crystal  system  functional  remark  result
gas-phase reaction Al(NMe2)3 + HF → AlF(NMe2)2 + HNMe2  -  PBE0-D3(BJ)  not checked against measurements  reaction enthalpy at 298 K -97.3 kJ/mol; reaction entropy at 298 K and 1 bar 44 J/(mol K)
a free-standing (211) film of 5 cation layers cut from antipolar orthorhombic (Pbca) HfO2  indexed on a 10.0 × 5.2 × 5.0 Å cell, with 8 H2O taken up on each face per 89 Å² cell  r2SCAN+rVV10  not checked against measurements  mean bond length in cation layer 1 (counted from the surface, mean of both faces) 2.135 Å; mean bond length in cation layer 2 (counted from the surface, mean of both faces) 2.133 Å; mean bond length in cation layer 3 (counted from the surface, mean of both faces) 2.133 Å
O_i in a melt-quenched a-InGaZnO4 model, dT/dt = -270 K/ps during the quench  at a site where it rests at charge 0 as a peroxide ion, with O bonded to Ga at 1.95 Å, Zn at 2.02 Å, and O bonded to Zn at 1.95 Å, In at 2.15 Å  DD-PBE0  a learned potential made the glass; not checked against measurements, and a related check on crystals missed; a single hole may be bound too weakly; one site in one model  transition level below conduction band (0/-1) 1.02 eV; transition level below conduction band (-1/-2) 1.78 eV; transition level above valence band (0/-1) 2.48 eV; transition level above valence band (-1/-2) 1.72 eV
H adlayer on the Si-terminated Mo3Si(110) surface  1.35 nm² cell  rev-vdW-DF2  not checked against measurements; at best metastable in rev-vdW-DF2  mean formation energy per adsorbate (20.7 per nm², against H2(g)) -0.11 eV
a-SiCN:H with 39 at.% H (modeled as Si36N22C28H54)  reaction Si-C + CH3OH → Si-OCH3 + H-C of one molecule with one Si-C bond, at one 1.9 Å bond picked as typical, with the attacked Si bonded to 1 N and 3 C, and the leaving C to 1 H and 3 Si at angles of 104°, 110° and 121° to the bond  r2SCAN+rVV10  this method missed its lab check on reaction energies; the glass is a bond-switching model  free energy of reaction (each gas at 1 bar, 25 °C) 2.22 eV; free energy of reaction (each gas at 1 bar, 400 °C) 2.94 eV; free energy of reaction (each gas at 1 bar, 900 °C) 3.86 eV
Al-terminated γ-TiAl(110) with one Ti atom replaced by N at a depth of 4.2 Å  indices of the four-atom cell, N relaxes off the site  RPBE on rescaled rev-vdW-DF2 geometries  the same calculation in rev-vdW-DF2 missed its lab check on pure metals  substitution energy (N taken from gaseous NH3 minus 3/2 H2, Ti returned to solid Ti) 0.89 eV
O vacancy in the vicinity of the a-In3GaZn2O8/a-HfO2 interface  4.0 Å into the amorphous In3GaZn2O8 from interface 1, at a site bonded to 3 In + 1 Zn  r2SCAN meta-GGA  one site in one model; one charge is only metastable; the glass itself may hold the carrier; the defect moves or rebonds away from this site; not converged with the cell's size; a lower structure may be missing; the same calculation in HSE06 missed its lab check  transition level above valence band of amorphous In3GaZn2O8 (+2/0) 1.57 eV
RuO4 adsorbate on a clean TiN(100) substrate  coverage 0.86 per nm², intact  vdW-DF2  the same calculation in r2SCAN+rVV10 missed its lab check; partly dissociated, with a bond stretched by over 18%  adsorption energy (negative if bound) -8.00 eV
gas-phase reaction BH2N(C(CH3)(NCH(CH3)2))(CH(CH3)2) → BH2N(C(CH3)(NCH(CH3)2))(CHCH3) + CH3  -  rev-vdW-DF2//PBE0-D3(BJ)  not checked against measurements  reaction enthalpy at 298 K 301.1 kJ/mol
amorphous mixed oxide of indium, gallium and zinc in the atomic proportions 1:3:2  O atom (bonded to 2 Ga and 1 Zn; 3.31 Å from the defect) at an O vacancy holding one H (charge -1; as H on metal; the missing O was bonded to 1 In, 1 Ga and 1 Zn; nearest metals Zn at 1.5 Å, Ga at 1.6 Å, In at 2.4 Å, Ga at 3.1 Å and Zn at 3.3 Å)  LAK on r2SCAN geometries  such values missed their lab check; a learned potential made the glass; the structure isn't a minimum in HSE06; metals trap two of the electrons, and in HSE06 such forms are almost never as stable as charge +1  quadrupole coupling C_Q of ¹⁷O 4.88 MHz
SiO2 on Si3N4 (model 2)  Si dangling bond (backed by three N) (charge -1; 5.4 Å into the amorphous Si3N4 from the interface; nearest its centre are Si at 0.0 Å, N at 1.7 Å and N at 1.7 Å) in a stack  PBEsol on HSE06 geometries  atoms' shifts narrowly missed their lab check; one small model of the interface; the defect has rebonded away from its first site  initial-state Si 2p binding-energy shift caused by the defect (one atom 3.0 Å from the defect's centre, the lower in value of 2 sorts there) -0.25 eV; initial-state Si 2p binding-energy shift caused by the defect (one atom 3.0 Å from the defect's centre, the higher in value of 2 sorts there) -0.19 eV; initial-state Si 2p binding-energy shift caused by the defect (one atom 3.1 Å from the defect's centre) -0.13 eV; initial-state N 1s binding-energy shift caused by the defect (one atom 3.2 Å from the defect's centre, the lower in value of 2 sorts there) -0.55 eV; initial-state N 1s binding-energy shift caused by the defect (one atom 3.2 Å from the defect's centre, the higher in value of 2 sorts there) -0.21 eV; initial-state N 1s binding-energy shift caused by the defect (mean over 2 atoms 3.3 Å from the defect's centre) -0.46 eV
Si(100)-(2×1) with every dimer capped by one NH2 and one H, the NH2 groups aligned on one side of the row  Cl atom (in ClH2Si; bonded to Si) of reacted SiH2Cl2 (split into ClH4NSi (with NH2 from the slab, with no bond to the surface) and Cl (on Si)), coverage 0.85 per nm²  r2SCAN on r2SCAN+rVV10 geometries  other products may be lower  Bader charge of Cl (ground state) -0.79 e; Bader charge of Cl (with the core hole, counting its charge) -0.01 e; adsorbate's gain of Bader electrons with the core hole (which overstates the charge transfer) 0.16